Simulation summary

compound & symmetry & case & lab value & theory & remark & formation enthalpy [eV per atom] \\
\hline
ScInAl$_2$As$_4$ & I4/mmm & - & - & LDA & doubtful: it includes the strain energy of another functional's geometry & -0.38 \\
CaTiO$_3$ & P4mm & - & CaTiO3 (Pnma): formation enthalpy = -1660.6 kJ/mol (298 K) & r2SCAN & - & -3.40 \\
K4InTaCl12 & R-3m & - & - & PBE & - & -1.78 \\
LaYAl$_2$O$_6$ & R32 & - & - & LDA & doubtful: it includes the strain energy of another functional's geometry & -3.69 \\
4H-SnS2 & P63mc & - & SnS2 (berndtite, P-3m1): formation enthalpy = -40 kcal/mol & LDA & doubtful: it includes the strain energy of another functional's geometry & -0.52 \\
Ba$_2$TaTiO$_6$ & Fm$\bar{3}$m & - & - & PBE & doubtful: it includes the strain energy of another functional's geometry & -3.12 \\
Si4C3Ge & P3m1 & - & - & rev-vdW-DF2 & - & 0.03 \\
InGa$_3$Al$_2$As$_6$ & Cm & - & - & revTPSS & doubtful: it includes the strain energy of another functional's geometry & -0.32 \\
HfMoO$_4$ & Cmmm & - & - & LAK & doubtful: it includes the strain energy of another functional's geometry & -3.01 \\
MgZn$_2$O$_3$ & Cm & Cm order with 39% unlike pairs & - & PBEsol & - & -1.86 \\
Mn$_5$NiO$_8$ & P1 & - & - & PBE+U & - & -1.89 \\
Ti$_4$C$_3$N & Pm$\bar{3}$m & - & - & MACE-MPA-0 (machine-learned potential) & - & -1.11 \\
CrMoC$_2$ & R$\bar{3}$m & - & - & LDA & doubtful: it includes the strain energy of another functional's geometry & 0.12 \\
NbPtSe$_2$Te$_2$ & Pm & - & - & LDA & doubtful: it includes the strain energy of another functional's geometry & -0.40 \\
LiAlPI & P63mc & - & - & PBEsol & - & -0.17 \\
CaSnSe$_2$Te & - & 2D sheet & - & rev-vdW-DF2 & - & -0.63 \\
ordered KTa$_{0.5}$Nb$_{0.5}$O$_3$ & R3m & - & - & PBEsol & - & -2.70 \\
ordered Si$_{0.5}$Sn$_{0.5}$ & I$\bar{4}$m2 & - & - & r2SCAN & - & 0.47 \\
MgSn$_3$O$_4$ & P4mm & - & - & PBE+rVV10L & doubtful: it includes the strain energy of another functional's geometry & -1.61 \\
ordered Ta$_{0.5}$Nb$_{0.5}$VO$_5$ & Pm & - & - & r2SCAN & doubtful: it includes the strain energy of another functional's geometry & -2.66 \\
IrCoCu2Al4 & Cmm2 & - & - & PBE & - & -0.52 \\
MgAl2ZrO6 & R32 & - & - & r2SCAN & - & -3.24 \\
ordered In$_{0.5}$Al$_{0.5}$Sb & P3m1 & - & - & PBEsol & - & -0.07 \\
ordered SnS$_{1.25}$Se$_{0.75}$ & Cm & Cm order with 50% unlike pairs & - & PET-OMAD-S (machine-learned potential) & doubtful: it includes the strain energy of another functional's geometry & -0.40 \\